{"formula": "BrI₂Li₂Na", "sg": "I4/mmm", "xc": "PET-MAD-S 1.6 (machine-learned potential)", "remark": "doubtful: the cell and its end members may not have kept one structure", "mixing enthalpy with respect to I4/mmm Na₃BrI₂ and I4/mmm Li₃BrI₂ [meV atom⁻¹]": 2.448}
{"formula": "BrI₂LiNa₂", "sg": "Cmcm", "xc": "r2SCAN meta-GGA", "remark": "doubtful: the cell and its end members may not have kept one structure", "mixing enthalpy with respect to I4/mmm Na₃BrI₂ and I4/mmm Li₃BrI₂ [meV atom⁻¹]": 7.875}